## lanthanum(III) hydride (No. 225), under uniaxial strain of +0.5% in the [110] direction
GGA-PBE results
density: 5.449 g cm⁻³
nearest-neighbor distance averaged over all atoms: 2.411 angstrom
d_min(La–first shell): 2.412 angstrom
longest La–neighbour distance in the first coordination sphere: 2.414 angstrom
average strain perpendicular to the loading direction: -0.197 %
observed: unstrained LaH3 (Fm-3m): density = 5.26 g/cm³